formula & space group & functional & cell volume per atom [Å3/atom] \\
\hline
MgPt$_{2}$In & No. 139 & r²SCAN+rVV10 & 16.3 \\